DFT (PBE) run on RbBa4Sb3O (I4/mcm), +2% biaxial strain in the (001) plane finished: out-of-plane strain ε⊥ for the (001) orientation = -1.172 %